## CoMnF₄ in Cmmm
DFT-r2SCAN results
remark: not the ground state; doubtful: it includes the strain energy of another functional's geometry
ΔH_f: -2.6 eV/atom

## MgZnO2 in Pmmn, (010) surface, 8.5 Å film
HSE06@PBE results
ionisation energy: 6.6 eV

## NbTaO₅ in Pmm2, niobium-site hafnium (site 1 of 2), on 1 of 4 sublattice sites
DFT-PBE results
remark: doubtful
ΔE_sub: -0.6 eV

## HgZnSe2 in P3m1
SevenNet-l3i5 (machine-learned potential) results
cell volume per atom: 27 A^3/atom

## K4HgP2 in R-3m, Rb substituting for K (10-fold site), 1 in 16
LAK results
remark: doubtful: it includes the strain energy of another functional's geometry
ΔE_sub: 0.1 eV

## ε-Ag3Sn in Pmmn
DFT-PBEsol results
computed energy band gap: 0.0 eV
measured: band gap = 0 eV (a metal, no gap)

## TiRu, (110) surface slab, thickness ~9 Å, Nb replacing the outermost Ti atoms
DFT-PBEsol results
work function φ: 4.6 eV

## WC-type molybdenum monophosphide, phosphorus-site selenium, doped at 1 in 18, biaxially strained by +2% in the (0001) plane
DFT-PBE results
a-axis length: 3.308 Å
cell length c: 3.168 Å
average distance from the dopant site to its 6 nearest neighbors: 2.537 Å
relative variation of the volume per atom: 0.388 %